| formula | space group | method | calculated bandgap [eV] |
|---|---|---|---|
| NbAgRb2O4 | I-42m | HSE06 hybrid DFT | 3.31 |